According to r2SCAN meta-GGA, a Fe interstitial defect in α-quartz GeO2 (P3121) (remark: this charge state isn't settled) has a Fe–O nearest-neighbour bond length for charge -1 of 1.91 Å.

According to HSE06 on r2SCAN geometries, an O atom (bonded to 1 In and 3 Zn; 3.92 Å from the defect) at interstitial H (charge -1; as H on metal; nearest metals Zn at 1.6 Å, Zn at 1.9 Å, Zn at 2.7 Å, Ga at 2.9 Å and Zn at 3.3 Å) in amorphous In-Ga-Zn-O (In:Ga:Zn = 1:3:6) (remark: such values missed their lab check; a learned potential made the glass; usually not the lowest form at this charge; includes a lasting rearrangement of the glass) has a nuclear quadrupole coupling constant C_Q of ¹⁷O of 3.07 MHz.

According to r2SCAN on HSE06 geometries, vanadium (V, which isn't a vacancy) on Zr's site in monoclinic ZrO2 (P21/c) (charge -1, spin 1, about C1 symmetry, nucleus: O with 3 Zr at 2.13 to 2.21 Å and 1 V at 2.33 Å, 2.33 Å from the atom with the most spin) (remark: in a test radical the isotropic part was over 25% off the all-electron value) has a Fermi contact hyperfine coupling a_iso of ¹⁷O of 0.80 MHz and an axial component of the ¹⁷O hyperfine tensor, (A∥ − A_iso)/2 of 0.98 MHz.

According to rev-vdW-DF2, SiH4 on Si-precovered (15.6 nm⁻²), Si-terminated NiSi2(111) (lateral cell area: 1.15 nm²) (remark: this method missed its lab check on clean surfaces) has a binding energy to the surface (negative if bound) of -0.18 eV and a ΔΔE_ads vs. clean surface (positive = weaker binding) of 0.03 eV.

According to PBEsol + Kubo-Greenwood, fluorine atoms inserted at random interstitial positions in intermetallic CuAl2 (I4/mcm) (c = 11.9/100 per lattice site, no phonons, direction-averaged) (remark: not checked against measurements; a cell changed shape, which a film might not allow) has a residual electrical resistivity of 41.8 μΩ·cm and a residual electrical resistivity normalized by defect concentration of 3.5 μΩ cm per % of sites.

At the LC-ωPBE-D3(BJ)/SMD//B3LYP-D4 level, the aqueous Ge(OH)-OGeOH + HF reaction (Ge–O cleavage, GeO cluster model) (microsolvated by 3 extra waters, 1 mol/L etchant, associative route, not the most favorable path found) (remark: this method missed its lab check; rough, as a constrained structure stands in for a saddle) shows an activation free energy at 25 °C (largest rise from the reactants or any earlier minimum) of 26.3 kJ/mol.

According to PBEsol ΔSCF on r2SCAN+rVV10 geometries, a Mo atom (bonded to 6 C) of intact adsorbed Mo(CO)6 on pristine MgO(100) (at a coverage of 0.71/nm²) (remark: its lab check passed, but had no case like this; its calibration, in a metal, may not carry over; a bond of the surface opens; less sure for a transition metal in a compound) has a Mo 3d5/2 binding energy (referenced to the vacuum level of the adsorbate-free surface, calibrated to one measured line) of 232.63 eV.

At the DFT (PBEsol) level, the band of the symmetric N-H stretch of NH2 bonded to Hf (2 modes per cell) at the reacting site before the step N-H* + N-Hf(NH2)3* → (N)2Hf(NH2)2* + NH3 (earlier: HfCl4 binds at N-H and loses Cl as HCl, then NH3 replaces the grafted group's Cl with NH2, releasing HCl (three times)) on AlN(10-10) surface with each top-layer Al capped by one NH2 and each top-layer N by one H (A_cell = 0.9 nm²) (remark: another conformer than in r2SCAN+rVV10) shows a mean length of the bonds involved in the stretch of 1.022 Å.

At the rev-vdW-DF2 level, the band of the bend of OH bonded to three Hf (the higher in wavenumber of 2 such; one mode per cell) at the reacting site after the step O-H* + O-MoO2Cl* → (O)2MoO2* + HCl (earlier: MoO2Cl2 binds at O-H and loses Cl as HCl) on (-111) facet of monoclinic HfO2 hydroxylated to 2.3 terminal and 2.3 bridging OH sites per nm² (A_cell = 1.3 nm²) (remark: not checked against measurements; other bonds also changed, which the equation doesn't show; the product may have lower forms) shows an IR intensity per cell from the dynamic dipole normal to the surface of 0.0 km/mol.

According to HSE06 hybrid DFT, a Ta substitutional on Al in corundum (Al2O3) (overall spin moment 1 μB when the defect charge is -3, 0 μB when it is -4, metastable arrangement when it is -3) (remark: one charge is never the lowest (negative U); an unsure charge correction; such barriers missed their lab check, and real ones can be far lower) has a classical electron trapping barrier from configuration-coordinate potential energy curves, defect charge -3 before capture of 0.00 eV and an activation barrier for capture of an electron at charge -3, Marcus model of 0.00 eV.

According to r2SCAN on HSE06 geometries, a C substitutional on O in hexagonal La2O3 (P-3m1) (net charge 0, electron spin 1, O position with 6 × La at d_avg = 2.73 Å, defect symmetry ≈ C2h) (remark: such values missed their lab check; not corrected for spin contamination; values under 150 MHz may be the supercell's) has a spin-spin contribution to the zero-field splitting D of 19088 MHz and a magnitude of the zero-field splitting parameter E (spin-spin contribution only) of 63 MHz.

At the PBEsol on r2SCAN+rVV10 geometries level, (Y + W)-doped rutile TiO2 (16-f.u. cell, Ti sites substituted with 2 Y and 1 W) (most stable ordering identified (P1), optimized at zero stress, undistorted rutile axes labeled so that a ≤ b) (remark: not checked against measurements; the rutile cell can't hold a distortion that may lower it) shows an average Born effective charge of Ti along the a axis of 5.95 e, an average Born effective charge of Ti along the b axis of 6.00 e, an average c-axis Born charge of titanium of 6.90 e, an average Born effective charge of Y along the a axis of 4.16 e, an average Born effective charge of Y along the b axis of 4.16 e and an average c-axis Born charge of yttrium of 5.11 e.

At the r2SCAN on r2SCAN+rVV10 geometries level, a Cl atom (in AlCl2; bonded to Al) of the adsorbed product of the step AlCl3 → AlCl2* + Cl* on bare Ta(110) (coverage 0.81 per nm²) (remark: the product may have lower forms) shows a Bader effective charge of chlorine in the ground state of -0.80 e.

According to HSE06 hybrid DFT, a substitutional Te impurity next to a substitutional Pt impurity in Si (charge +1, spin 1/2, about Cs symmetry, nucleus: Te with 3 Si at 2.57 Å and 1 Pt at 2.59 Å, part of the defect, 2.59 Å from the atom with the most spin) (remark: rough, as it's sensitive to the k-mesh; the isotropic part lacks core polarization; in a test radical the isotropic part was over 25% off the all-electron value) has a Fermi contact hyperfine coupling of ¹²⁵Te of 112 MHz and an anisotropic ¹²⁵Te hyperfine constant b (A∥ = a + 2b) of 6.48 MHz.

According to HSE06 hybrid DFT, a native N interstitial next to a Sc substitutional on Ga in gallium nitride (GaN) (charge +2, spin 1/2, about Cs symmetry, nucleus: Ga with 4 N at 1.92 to 1.97 Å, 4.68 Å from the atom with the most spin, mean of 2 alike) has a spin-up minus spin-down electron count in the atom's Voronoi cell of 0.001 electrons and a spin-up minus spin-down p occupation in the atom's PAW sphere of 0.001 electrons.

According to HSE06 on r2SCAN geometries, an O atom (bonded to 1 Ga and 2 Zn at 1.87 to 1.96 Å) in amorphous Ga-Zn oxide (Ga:Zn = 2:1) (defect-free, quenched sample 8) (remark: such values missed their lab check; a learned potential made the glass; the sign means little, as η is near 1) has a nuclear quadrupole coupling constant C_Q of ¹⁷O of -3.95 MHz.

According to PW6B95-D3(BJ)//ωB97X-D3(BJ), the gas-phase protolysis Cu(acac)2 + (CH3)2NNH2 → Cu(CH3N(CH3)NH)(acac) + Hacac (Hacac: acetylacetone (enol), acac: acetylacetonate) (remark: the same calculation in ωB97M-V missed its lab check on transition metals' reaction enthalpies) has a molar reaction enthalpy Δ_rH at T = 298 K of 66.1 kJ/mol.

At the HSE06 on r2SCAN+rVV10 geometries level, polar orthorhombic (Pca21) Hf0.5Zr0.5O2 with Ba on 3.12% of the cation sites and compensating vacancies on 1.56% of the O sites ((111) film at -2% biaxial strain, one quasi-random Zr16Hf15BaO63 cell, uniform polarization reversal with the polar and spacer layers swapping roles) shows a calculated electronic band gap (at the transition state) of 5.41 eV.

At the DD-PBE0 level, the O-site Cl dopant in amorphous InGaZnO (In/Ga/Zn = 1/1/2) (originally four-coordinate O site, 2.04 Å to In, 2.07 Å to Zn, 2.10 Å to Zn, 2.17 Å to In) (remark: a learned potential made the glass; not checked against measurements; one site in one model; one of its charges may have a lower form; includes a lasting rearrangement of the glass) shows a (+1/-1) level's depth below the conduction band minimum of -0.17 eV.

According to rev-vdW-DF2, CH3CH2I* dissociation to C2H5* + I* on I/Ru(0001) with an initial coverage of 4.9 I atoms/nm² (lateral cell area: 1.02 nm²) (remark: not checked against measurements) has a reaction energy with each species adsorbed separately of -0.61 eV.

At the HISS level, the Ga_As centre near the interface of Al2O3-capped In0.5Ga0.5As(110) (0.7 Å into the In0.5Ga0.5As from interface 1, the upper (110) face of In0.5Ga0.5As against Al2O3, at a site bonded to 1 Al + 2 Ga + 1 In) (remark: one site in one model; includes a wider rearrangement of the stack; the same calculation in HSE06 missed its lab check) shows a thermodynamic charge-state transition energy (+2/+1) from the valence band top of In0.5Ga0.5As of 0.07 eV and a thermodynamic charge-state transition energy (+1/0) from the valence band top of In0.5Ga0.5As of 0.11 eV.

At the ωB97M-V/SMD//B3LYP-D4 level, the breaking of the silicon-silicon bond in Si(OH)3-SiH(SiH3)2 (a molecular model of silicon) by HF under aqueous conditions (3 extra explicit H2O, [etchant] = 1 M, associative pathway) (remark: this method missed its lab check) shows an activation free energy at 25 °C (largest rise from the reactants or any earlier minimum) of 60.9 kJ/mol, a common logarithm of the transition-state theory (TST) rate per bond per second in 1 molar etchant at 25 °C of 2.1 and a common logarithm of the per-bond second-order rate constant k_2 in L mol⁻¹ s⁻¹ (Eyring theory, 25 °C, infinite dilution) of 2.1.

According to r2SCAN+rVV10//rev-vdW-DF2, the reaction Rh(C2H4)2(acac)* → Rh(CH3C(O)CHC(CH2)O)(C2H4)2* + H* on Rh(111) precovered with 5.7 NH per nm² (1.57 nm² cell, acac: acetylacetonate) (remark: the same calculation in rev-vdW-DF2 missed its lab check on clean surfaces' barriers; the barrier may be far too high, as the path may not begin at the reactant's lowest pose; the slab's lower magnetic state isn't used; it binds differently on the clean surface) has a transition-state destabilization relative to the clean surface, both energies referenced to the gas (positive = less stable) of 2.01 eV.

According to HSE06 on r2SCAN geometries, an O atom (bonded to 1 In and 2 Ga; 3.44 Å from the defect) at an O vacancy holding two H (charge +2; as one H on metal and a hydroxyl; the missing O was bonded to 2 In and 1 Ga; nearest metals Ga at 1.8 Å, In at 2.3 Å, In at 2.9 Å, In at 3.7 Å and Ga at 3.7 Å) in a-InGaO (In:Ga = 1:1) (remark: such values missed their lab check; a learned potential made the glass) has a nuclear quadrupole coupling constant C_Q of ¹⁷O of 5.06 MHz.

According to DFT (PBEsol), a Mn adatom on bare RuAl(110) (no reaction with the surface) (remark: the same calculation in r2SCAN+rVV10 missed its lab check) has a single-atom adsorption strength relative to the gas-phase atom (higher = more strongly bound) of 3.89 eV.

According to r2SCAN meta-GGA, a Ga atom (bonded to 5 O at 1.86 to 2.10 Å) in a-Ga2O3 (quenched, defect-free, sample ID 6) (remark: such values missed their lab check; a learned potential made the glass) has a nuclear quadrupole coupling constant C_Q of ⁷¹Ga of -17.3 MHz and a quadrupolar asymmetry parameter η_Q of 0.77.

At the DD-r2SCAN level, a Si substitutional on As next to a Cu substitutional on Ga in gallium arsenide (GaAs) (most favourable atomic arrangement for each defect charge) (remark: the pair may not be bound) shows a (-1/-2) level relative to the valence band maximum of 0.74 eV, a dε(-1/-2)/dP, referenced to the VBM of 13 meV/GPa and a pressure coefficient of the energy separation from the (-1/-2) level up to the CBM of 101 meV/GPa.

At the DFT (PBEsol) level, wurtzite ZnS with 8.33% Ca on the cation sublattice (relaxed lattice parameters and positions (zero stress), one Zn44Ca4S48 SQS, no configurational averaging) (remark: not checked against measurements) shows a k_t^2 of 3.0 %.

At the DD-r2SCAN + one-dimensional multiphonon theory with HSE06 coupling level, interstitial P in zinc-blende GaP (F-43m) (net spin 0 μB at charge +1 and 1 μB at charge 0, in a metastable form at charge +1) (remark: such values missed their lab check badly, and real capture can be far faster) shows a hole trapping cross-section at 300 K, direct multiphonon mechanism, trap charge 0 before capture of 5e-16 cm².

At the ωB97M-V/SMD//B3LYP-D4 level, the aqueous cleavage of the Ta-O bond of TaO(OH)2-OTaO(OH)2 (a cluster model of Ta2O5) by water (helped by NH3) (3 further explicit waters, etchant at 1 mol/L, hydrolysis) (remark: this method missed its lab check; includes the metal's uptake of water; the metal may hold too few waters; forms with a further bridge, which can be much lower, were left out) shows a ΔG of the reactant complex vs. separated reactants (25 °C) of -121.0 kJ/mol and a ΔG of the product complex vs. separated reactants (25 °C) of -58.4 kJ/mol.

At the optB88-vdW//rev-vdW-DF2 level, the reaction Al(acac)I2* → AlI2* + acac* on Al-terminated Ni2Al3(10-11) (acac: acetylacetonate) (remark: the same calculation in rev-vdW-DF2 missed its lab check; DFT didn't follow the whole path) shows an intrinsic activation energy of the surface step, from the adsorbed reactant of 0.65 eV and an apparent activation barrier, referenced to the gas-phase reactant of -2.37 eV.

At the PBEsol on HSE06 geometries level, an Ir substitutional on Si in beta-Si3N4 (P63/m) (charge -1, spin 1, about Cs symmetry, nucleus: Si with 4 N at 1.67 to 1.79 Å, 2.8 Å from the atom with the most spin) (remark: the ground state is unsure; the isotropic part lacks core polarization) shows an isotropic part of the ²⁹Si hyperfine tensor of 3.50 MHz and an anisotropic part b of the silicon-29 hyperfine interaction (where A∥ = a + 2b) of -0.77 MHz.